Calculated properties

- (110)-oriented Fe₂O₅Sr₂ surface [Pbam, orthorhombic]: DFT-r2SCAN γ_surf 1.0 J/m^2
- Sr6PbFe4O10Br4Cl2 [P-4m2]: r²SCANh magnetization M 0.0 μB per atom